Computed values

r2SCAN run on Sr3Mg2P4 [C2/m] finished: nearest-neighbour spacing d(P–P) = 2.27 Å, nearest-neighbour Mg–P distance = 2.56 Å, nearest-neighbour Sr–P distance = 3.08 Å
r2SCAN run on CsCdRhF6 [Imma] finished: hole effective mass along the a axis = 1.8 mₑ, hole effective mass along the b axis = 25 mₑ
r2SCAN run on La2Cd3Sn3 [Pmmm] finished: hyperbolic window width = 0.00 eV, interband ε_2 averaged over 800–2500 nm = 46
r2SCAN+U run on Ag4Ni3Sb2O10 [C2/m] finished: number of electrons in occupied 5p states per Sb atom = 1.1, occupied Sb 5p band center relative to the valence band maximum = -5.84 eV, number of electrons in occupied 2p states per O atom = 5.1, occupied O 2p band center relative to the valence band maximum = -3.87 eV
r2SCAN run on Lu2PuO6 [Immm] finished: m_e* along c = 6.6 mₑ, conduction-band effective mass along a = 12 mₑ, effective electron mass in the b direction = 27 mₑ
r2SCAN run on CuInGeS4 [I-4] finished: pressure coefficient of the band gap dE_g/dP = 60.6 meV/GPa, theoretical band gap volume deformation potential = -2.62 eV, theoretical volume deformation potential of the minimum direct band gap = -2.62 eV, bulk modulus (K) = 43.3 GPa
r2SCAN run on Sr2Ag2In [P4/mbm] finished: interband contribution to ε_2 at 3 eV = 6.0, interband contribution to ε_2 at 5 eV = 2.6
r2SCAN+U shifted to the HSE06 gap run on CoW3(PO4)6 [R3] finished: theoretical absorption threshold measured from the band-gap energy = 0.09 eV, energy at which direct absorption first reaches 10 per micrometre = 2.49 eV, direct optical absorption coefficient α at λ = 589 nm = 1.3 per μm, ideal solar cell efficiency η (thickness L = 0.5 μm, direct absorption) = 25.6 %
r2SCAN run on URhGa [P-62m] finished: DOS(E_F) (with SOC) = 0.82 per eV per atom
r2SCAN+rVV10 run on RbHgRuBr6 [P312] finished: valence-band hole effective mass within the ab plane = 5.4 mₑ, c-axis hole mass m_h,c = 36 mₑ
r2SCAN run on Sc2NiAg [P4/mmm] finished: interband ε_2 averaged over 800–2500 nm = 14
r2SCAN run on TmMn12 [I-4m2] finished: bulk modulus K = 68 GPa